Calculated properties

Formula & Space group & Case & Theory & Remark & Formation energy [eV] \\
\hline
Ta2PtAl3 & R-3m & neutral N interstitial, 24-atom cell, from the pure elements & PET-MAD-S 1.6 (machine-learned potential) & - & 0.3 \\
Ti2Si3 & P63/mmc & neutral vacancy on the titanium sublattice, 40-atom cell, Si-rich & MACE-MPA-0 (machine-learned potential) & - & 2.2 \\
InAl3As3Sb & R3m & neutral As-on-Sb antisite, 32-atom cell, from the pure elements & r2SCAN & - & -0.8 \\
Ir3In7 & Im-3m & neutral iridium-on-indium antisite defect (7-fold site), 40-atom cell, Ir-rich & r2SCAN+rVV10 & doubtful & 0.9 \\
MgZn6Ga2 & Immm & neutral vacancy on the gallium sublattice, 27-atom cell, from the pure elements & PET-OMat-S (machine-learned potential) & - & 0.2 \\
GaAl3P3As & Amm2 & neutral P-on-Al antisite (next to 1 As and 3 P), 32-atom cell, from the pure elements & HSE06 & doubtful: it includes the strain energy of another functional's geometry & 3.5 \\
NbSiSe & P4/nmm & neutral Se vacancy, 48-atom cell, from the pure elements & LDA & doubtful: it includes the strain energy of another functional's geometry & 3.1 \\
SrPd2Bi2 & P-1 & neutral strontium-on-bismuth antisite defect (4-fold site), 30-atom cell, from the pure elements & PET-OMAD-S (machine-learned potential) & - & -0.1 \\
Sn5Ge3Si6 & P1 & neutral germanium-on-silicon antisite defect (next to 1 Ge and 3 Sn), 28-atom cell, from the pure elements & PET-MAD-S 1.6 (machine-learned potential) & - & -0.2 \\
Ga3AlN3P & P3m1 & neutral vacancy on the nitrogen sublattice (site 2 of 6), 48-atom cell, from the pure elements & r2SCAN+D4 & - & 6.1 \\
uranous oxide (UO2) & Fm-3m & neutral interstitial copper atom, 24-atom cell, O-rich & PBEsol & - & 4.0 \\
In2Ga2P3As & Amm2 & neutral phosphorus-on-indium antisite defect, 32-atom cell, from the pure elements & r2SCAN & - & 2.6 \\
La2Au4Ga3Sb & P-4m2 & neutral interstitial gallium, 30-atom cell, from the pure elements & r2SCAN & - & 1.6 \\
ZnN6 & P1 & neutral interstitial chlorine atom, 28-atom cell, Zn-rich & HSE06 & doubtful: it includes the strain energy of another functional's geometry & 1.5 \\
Zn7SSe6 & Imm2 & neutral Zn interstitial, 28-atom cell, from the pure elements & optB88-vdW & doubtful: it includes the strain energy of another functional's geometry & 2.9 \\
Cd8Se5Te3 & Pm & neutral tellurium-on-selenium antisite defect (site 2 of 5), 32-atom cell, from the pure elements & optB88-vdW & doubtful: it includes the strain energy of another functional's geometry & 0.5 \\
thallium metaperiodate (TlIO4) & I41/a & neutral vacancy on the thallium sublattice, 24-atom cell, from the pure elements & SevenNet-l3i5 (machine-learned potential) & - & 3.2 \\
Ba3ScBi2O9 & P-3m1 & neutral vacancy on the barium sublattice (site 2 of 2), 30-atom cell, from the pure elements & HSE06 & doubtful: it includes the strain energy of another functional's geometry & 7.2 \\
Ga5AlN5As & P3m1 & neutral interstitial aluminum, 48-atom cell, from the pure elements & r2SCAN & doubtful: it includes the strain energy of another functional's geometry & 1.4 \\
calcium fluosilicate (CaSiF6) & R-3 & neutral vacancy on the silicon sublattice, 32-atom cell, from the pure elements & MACE-MPA-0 (machine-learned potential) & - & 19.6 \\
zinc-blende GaSb & F-43m & neutral Li interstitial, 32-atom cell, Sb-rich & PBEsol & - & -0.1 \\
ZrTa2NbN4 & P-6m2 & neutral N vacancy (next to 3 Nb and 3 Ta), 32-atom cell, from the pure elements & MS-B86bl & doubtful: it includes the strain energy of another functional's geometry & 2.6 \\
Hf3InN & Cmcm & neutral In vacancy, 30-atom cell, from the pure elements & r2SCAN & - & 2.8 \\
Ca2Pt7CuP3 & I-4m2 & neutral vacancy on the phosphorus sublattice (5-fold site), 26-atom cell, from the pure elements & PBEsol & doubtful: the cell's symmetry or starting geometry may have kept it from a lower structure & 3.3 \\